At the PBEsol at r²SCAN's lattice level, the Al_Si–Liᵢ center in quartz (silicon(IV) oxide) [P3₂21] (charge 0, C2 symmetry, local vibrational mode: the only one, mostly of atoms other than the defect's Al, in a phonon gap) (remark: its lab check passed, but had no case like this) shows a harmonic vibrational wavenumber of 997 1/cm.
According to r²SCAN+rVV10, a gain peak (mostly the antisymmetric C-H stretch of CH3 bonded to Si) in the infrared difference spectrum (after less before, reacting groups only, field normal to the surface, 20 cm-1 line width) of the step SiH3CH3(g) → SiH2CH3* + H* (at neighbouring atoms of two dimers in one row (bare Si and bare Ge)) on bare Si(001) slab with the (2×1) reconstruction (2.4 nm² per periodic cell) (remark: the product may have lower forms) has an ω_harm of 3103 1/cm.